Computed values

Within r2SCAN+rVV10, an N atom (bonded to 2 C and Ti, and to Ti of the surface; one of 2 alike) of intact adsorbed Ti(NMe2)4 on pristine (001) facet of C54-type TiSi2 (surface coverage 0.64 nm⁻²) (remark: the thin slab distorts; the surface is metastable, as it has a lower form; partly dissociated, with a bond stretched by over 18%) is found to have a bond distance R(N–C) of 1.47 angstrom, a bond distance R(N–Ti) of 2.33 angstrom, a length of the N-Ti bond to the substrate of 2.08 angstrom and a height above the topmost non-hydrogen atom of the adsorbate-free surface of 2.2 angstrom.
Within r2SCAN+rVV10, an N atom (bonded to 2 C and Ta; one of 4 alike) of intact adsorbed Ta(NMe2)5 on a-Al2O3 with OH coverage of 7.2 nm⁻² (surface coverage 0.45 nm⁻²) (remark: one small patch, and a learned potential made the glass; the surface is metastable, as it has a lower form; partly dissociated, with a bond stretched by over 18%; at best metastable, as a reacted form is lower; a bond of the surface opens) is found to have a bond distance R(N–C) of 1.45 angstrom, a bond distance R(N–Ta) of 2.05 angstrom and a height above the topmost non-hydrogen atom of the adsorbate-free surface of 1.3 angstrom.